DFT results

| compound | symmetry | system | theory | softest optical mode frequency at q = 0 (negative if unstable) [cm⁻¹] | ⟨ε_∞⟩ | directionally averaged long-wavelength refractive index | birefringence Δn (n_e − n_o) |
|---|---|---|---|---|---|---|---|
| GaZn2LiS4 | I-42m | 15 GPa | r²SCAN | 80.90 | 5.223 | 2.285 | 0.015 |